Simulation summary

## Pb6S2Se3Te (space group P-3m1)
HSE06 results
theoretical widest band gap in the vicinity of the Fermi level: 0.852 eV
theoretical electronic gap between occupied and empty levels: 0.852 eV

## Hg3STe2 (space group Cmc21), (100) surface, 20.0 Å film
LDA results
remark: doubtful: it includes the strain energy of another functional's geometry
surface energy: 0.35 J m⁻²

## SrPb2Te3 (space group P-3m1)
MACE-MPA-0 (machine-learned potential) results
lowest optical phonon frequency at Γ (imaginary shown as negative): 40.36 cm^-1

## ordered Hf0.5Zr0.5Ta2 (space group F-43m), neutral Ta-site vacancy, 24-atom cell
r²SCAN results
average outward movement of the atoms coordinating the defect site: -0.364 Å
largest displacement of a host atom: 0.451 Å

## AlInGa2P3Sb (space group Pm)
r²SCAN results
density ρ: 4.355 g/cc
mean NN distance: 2.430 Å
unit-cell parameter a: 7.030 Å
lattice constant b: 4.055 Å
lattice constant c: 13.47 Å
conventional-cell β: 99.97 deg

## BeGeN2 (space group Pna21), (100) surface, 7.7 Å film
PBEsol results
ionisation energy: 5.50 eV

## CaYTeSe (space group R3m), (11-20) surface plane, 6.3 Å film
r²SCAN results
density of states within about 0.2 eV of the Fermi energy: 0.464 states/eV per atom

## TiRhAs (space group P-62m), (10-10) surface, 16.7 Å film
PBEsol results
work function φ: 3.96 eV

## TaSn2S3Se3 (space group Cm)
r2SCAN+D3(BJ) results
unit-cell parameter a: 13.68 Å
lattice constant b: 3.618 Å
lattice constant c: 8.977 Å
density ρ: 5.781 g/cc
mean NN distance: 2.560 Å
conventional-cell β: 103.7 deg

## Co2PdSi2 (space group P4/mbm), (100) surface plane, 9.9 Å film
PBEsol results
work function φ: 4.91 eV

## SrTe2 (space group I4/mcm), (100) surface plane, 13.8 Å film
HSE06 results
theoretical E_g: 1.54 eV

## Ti3Pd4In2 (space group P-3m1), (10-10) surface plane, 7.7 Å film
LDA+SOC results
work function φ: 4.54 eV